Q: What does r2SCAN+U give for LiMgO₄V (R3̄, #148)?
A: The net magnetization is 0.00 Bohr magnetons per atom.

Q: What does r2SCAN+rVV10 give for GeLi₂Ni (F4̄3m, #216)?
A: The net magnetization is 0.00 Bohr magnetons per atom.

Task: estimate the DFT-r2SCAN result for IrPtRh (Cmcm, #63).
Answer: net magnetization 0.00 Bohr magnetons per atom

Q: What does r2SCAN+U give for CrMo₂NbO₁₀ (P2₁/m, #11)?
A: The net magnetization is 0.00 Bohr magnetons per atom.

Task: estimate the r2SCAN+rVV10 result for Al₂InSb₃ (Cc, #9).
Answer: net magnetization 0.00 Bohr magnetons per atom

Q: What does DFT-r2SCAN give for Fe2MoN3 (P63/mmc)?
A: The net magnetization is 0.00 Bohr magnetons per atom.

Task: estimate the r2SCAN+rVV10 result for Cd₁₉Se₄Te₁₅ (P3, #143).
Answer: net magnetization 0.00 Bohr magnetons per atom

Q: What does DFT-r2SCAN give for CaO₄RaSi (Pnma, #62)?
A: The net magnetization is 0.00 Bohr magnetons per atom.